Calculated properties

With PBE, we obtain for YSc3InN5 (Cm) (remark: doubtful: it includes the strain energy of another functional's geometry) a formation enthalpy of -1.4 eV/atom. Calculations on PbHgSeTe (R3m) with PBE yield a formation enthalpy of -0.2 eV/atom. With LDA, we obtain for HfZr3Si4 (Pmma) a formation enthalpy of -0.6 eV/atom. Calculations on Cd2AsCl (P3m1) with r²SCAN+D3(BJ) (remark: doubtful: it includes the strain energy of another functional's geometry) yield a formation enthalpy of -0.5 eV/atom. Calculations on AlCuCoW (Pmm2) with r2SCAN yield a formation enthalpy of 0.1 eV/atom. With r²SCAN+D3(BJ), we obtain for magnesium germanium arsenide (Pna21) a formation enthalpy of -0.3 eV/atom. With PBE, we obtain for ZrSi5N8 (R-3m) a formation enthalpy of -0.8 eV/atom. With PBE+U, we obtain for V6BaO16 (Amm2) a formation enthalpy of -2.3 eV/atom. With PBEsol, we obtain for tetragonal perovskite strontium hafnate a formation enthalpy of -3.5 eV/atom. In experiments on SrHfO3 (monoclinic), the formation enthalpy is -1783.6 kJ/mol (298 K). Calculations on Sn3C (P3m1) with PET-OMat-S (machine-learned potential) yield a formation enthalpy of 0.5 eV/atom. With r²SCAN+D3(BJ), we obtain for Sb2GeO5 (Imm2) (remark: doubtful: it includes the strain energy of another functional's geometry) a formation enthalpy of -1.0 eV/atom. Calculations on Pd2IrTiSi4 (Pm) with r2SCAN (remark: doubtful: it includes the strain energy of another functional's geometry) yield a formation enthalpy of -0.4 eV/atom. With PBE+U, we obtain for Mn2La3O7 (Cmcm) a formation enthalpy of -3.2 eV/atom. With PBEsol, we obtain for SnHgLa2O6 (P4/mmm) a formation enthalpy of -1.9 eV/atom. With rSCAN, we obtain for Cr2ZrHf2N5 (I4/mmm) (remark: doubtful: it includes the strain energy of another functional's geometry) a formation enthalpy of -1.5 eV/atom. With PBE, we obtain for fluorite titania a formation enthalpy of -2.8 eV/atom. Experiment gives TiO2 (phase not stated) a formation enthalpy of -939.7 kJ/mol, or -3.246 eV/atom (298.15 K).